Computed values

Gd8AuGa7O24 in P-1 was studied in DFT (r2SCAN), where its computed E_g equals 1.3 eV.
Within DFT (r2SCAN), KInB2N2 in P31m (remark: the magnetic order is undecided) is found to have a net spin moment of 0.1 μB per atom.
Within r2SCAN+rVV10, HfIBr2 in Pmmn is found to have a ΔH_f of -1.3 eV per atom.
Within DFT (r2SCAN), Sc8RuPd5CuAu in P4/nmm is found to have a net spin moment of 0.0 μB per atom.
Li2HgGeSe4 in Pna21 was studied in r2SCAN+rVV10, where its shear elastic modulus equals 14 GPa and its E equals 36 GPa.
Within hybrid DFT (HSE06), PbNiO3 in Pnma is found to have a V/N of 11 A^3/atom.
ScTaO4 in C2/m was studied in DFT (r2SCAN), where its computed E_g equals 4.2 eV.
cubic perovskite barium metastannate was studied in DFT (r2SCAN), where its net spin moment equals 0.0 μB per atom.
Within RPBE, the (001) surface plane of ZrGeSb in P4/nmm is found to have a hydrogen adsorption energy calculated with the RPBE functional of 0.05 eV, an E_ads of CH3 (RPBE) of 0.61 eV and a ΔE(*H) − ΔE(*CH3) (GGA-RPBE) of -0.56 eV.
Within DFT (r2SCAN), ScCoC2 in P4/nmm is found to have a net spin moment of 0.0 μB per atom.
The (121) surface plane of RhPt4 in I4/m was studied in DFT (r2SCAN), where its E_vac − E_F equals 5.6 eV.
Within DFT (r2SCAN), the (111) surface of Ca3LaFe8As8 in C2/m is found to have a γ_surf of 0.7 J/m².